DFT results

Formula  Symmetry  measured  Theory  Result
SrCu2O2  I41/amd  -  PBE0  volume 14.8 Å3/atom
ScNi2In2  P-3m1, #164  -  DFT (r2SCAN)  ρ 7.42 g/cm^3; energy relative to competing phases 13 meV/atom; cohesive energy Ec 4.03 eV per atom; electronic density of states at the Fermi level N(EF) 0.34 per eV per atom
SnGeO4  Cmmm, #65  -  DFT (r2SCAN)  r2SCAN Boltzmann-transport lattice thermal conductivity κl along the best-conducting direction at room temperature 38.52 W/mK
La3MnFeS7  P63, #173  -  DFT (r2SCAN)  volume 22.9 Å3/atom
Mn2Fe3Al4  P1, #1  -  DFT (r2SCAN)  computed bandgap 0.00 eV
TlV3O9  C2/c, #15  -  DFT (r2SCAN)  ρ 3.69 g/cm^3; energy relative to competing phases 10 meV/atom; cohesive energy Ec 5.36 eV per atom
(411) Ba4SrBi3O12 surface  Im-3m, #229  -  DFT (r2SCAN)  surface formation energy 0.78 J m⁻²
Ga2Te3  Cc, #9  Ga2Te3 (defect zinc-blende, F-43m): thermal conductivity = 0.5 W/(m K) (polycrystal, approximate, sintered pellet with in-plane vacancies, nearly temperature independent)  Boltzmann equation in r2SCAN  r2SCAN BTE coherent share of κ_lat at room temperature 1.81 %; ratio of largest to smallest principal lattice thermal conductivity at room temperature from the phonon Boltzmann equation at the r²SCAN level 1.43; lattice contribution to the thermal conductivity along the least conducting axis at room temperature, calculated by solving the BTE with the r²SCAN functional 2.67 W/mK; average relative linewidth ⟨Γ/ω⟩ at room temperature from the r2SCAN phonon Boltzmann equation 1.10 %; Tr(κL)/3 (r2SCAN, T = 300 K) 3.26 W/mK
Gd2ReC2  Pnma, #62  -  r2SCAN+rVV10  net spin moment 0.00 μB/atom
NaCdAs  Pnma  -  DFT (r2SCAN)  ρ 5.16 g/cm^3; energy relative to competing phases -101 meV/atom; cohesive energy Ec 2.18 eV per atom
CuMg2GaTe4  I-42m, #121  -  ensemble Monte Carlo (on r2SCAN's valleys corrected by HSE06)  electron drift velocity vd at E = 20 kV/cm 0.511 10⁷ cm/s
(100) Ga2AlAs3 surface  I-4m2, #119  -  DFT (r2SCAN)  surface formation energy 0.77 J m⁻²